compound & symmetry & theory & remark & result \\
\hline
hexagonal ZnAu$_{3}$ & P6$_{3}$/mmc, no. 194 & MACE-MPA-0 (machine-learned potential) & - & shear modulus (Hill average) 12.54 GPa; Young's modulus (Hill average) 36.40 GPa; elastic constant C11 151.9 GPa; elastic constant C12 108.4 GPa; elastic constant C13 110.0 GPa; elastic constant C33 156.4 GPa \\
Bi2InSe4Cl & C2/m & PET-MAD-S 1.6 (machine-learned potential) & doubtful: it relaxed to a cell whose proportions differ from the given one's by over 8% & shear modulus (Hill average) 14.92 GPa; Young's modulus (Hill average) 37.29 GPa; Poisson's ratio (Hill average) 0.249; longitudinal speed of sound in a polycrystal 2.590 km/s; transverse speed of sound in a polycrystal 1.496 km/s; elastic Debye temperature 163.8 K \\
tetragonal NaLiSO$_{4}$ & I-4, no. 82 & MACE-MPA-0 (machine-learned potential) & - & shear modulus (Hill average) 13.59 GPa; Young's modulus (Hill average) 36.33 GPa; elastic constant C11 58.13 GPa; elastic constant C12 27.42 GPa; elastic constant C13 29.28 GPa; elastic constant C33 47.29 GPa \\
hexagonal RuMg$_{3}$ & P6$_{3}$/mmc, no. 194 & MACE-MPA-0 (machine-learned potential) & - & shear modulus (Hill average) 27.99 GPa; Young's modulus (Hill average) 74.47 GPa; elastic constant C11 105.3 GPa; elastic constant C12 68.64 GPa; elastic constant C13 38.62 GPa; elastic constant C33 157.1 GPa \\
trigonal Mg$_{2}$BaS$_{3}$ & P-3m1, no. 164 & PET-MAD-S 1.6 (machine-learned potential) & - & shear modulus (Hill average) 36.26 GPa; Young's modulus (Hill average) 91.18 GPa; elastic constant C11 100.0 GPa; elastic constant C12 42.56 GPa; elastic constant C13 37.36 GPa; elastic constant C33 131.7 GPa \\
triclinic Sn$_{2}$Ge$_{2}$Te$_{5}$Se$_{3}$ & P1, no. 1 & PET-MAD-S 1.6 (machine-learned potential) & - & shear modulus (Hill average) 10.14 GPa; Young's modulus (Hill average) 26.17 GPa; highest zone-centre vibration of the computed cell 276.3 cm⁻¹; energy of mixing from SnGeSe4 and SnGeTe4 in the P-42c structure 3.745 meV/atom; Poisson's ratio (Hill average) 0.291; longitudinal speed of sound in a polycrystal 2.588 km/s \\
MgGa2SiSb4 & I-42m & DFT (PBEsol) & - & shear modulus (Hill average) 24.56 GPa; Young's modulus (Hill average) 63.13 GPa; elastic constant C11 73.07 GPa; elastic constant C12 36.94 GPa; elastic constant C13 38.04 GPa \\
rhombohedral SnCu$_{2}$Sr & R-3m, no. 166 & MACE-MPA-0 (machine-learned potential) & - & shear modulus (Hill average) 25.99 GPa; Young's modulus (Hill average) 66.20 GPa; elastic constant C11 119.5 GPa; elastic constant C12 56.87 GPa; elastic constant C13 12.74 GPa; elastic constant C33 68.67 GPa \\
NbRuCuAl & F-43m & PET-OMAD-S (machine-learned potential) & - & shear modulus (Hill average) 30.52 GPa; Young's modulus (Hill average) 86.66 GPa; elastic constant C11 191.8 GPa; elastic constant C12 173.6 GPa; elastic constant C44 64.45 GPa; Poisson's ratio (Hill average) 0.420 \\
MgScRh4 & F-43m & PET-OMAD-S (machine-learned potential) & - & shear modulus (Hill average) 81.98 GPa; Young's modulus (Hill average) 214.0 GPa; elastic constant C11 263.0 GPa; elastic constant C12 143.2 GPa; elastic constant C44 101.2 GPa; Poisson's ratio (Hill average) 0.305 \\
trigonal ScYRb$_{2}$S$_{4}$ & P-3m1, no. 164 & PET-OMat-S (machine-learned potential) & - & shear modulus (Hill average) 26.81 GPa; Young's modulus (Hill average) 67.01 GPa; elastic constant C11 83.45 GPa; elastic constant C12 28.49 GPa; elastic constant C13 23.63 GPa; elastic constant C33 83.49 GPa \\
tetragonal NiPd$_{2}$Ta & P4/mmm, no. 123 & PET-OMat-S (machine-learned potential) & - & shear modulus (Hill average) 44.76 GPa; Young's modulus (Hill average) 125.0 GPa; elastic constant C11 241.9 GPa; elastic constant C12 185.4 GPa; elastic constant C13 174.9 GPa; elastic constant C33 249.6 GPa \\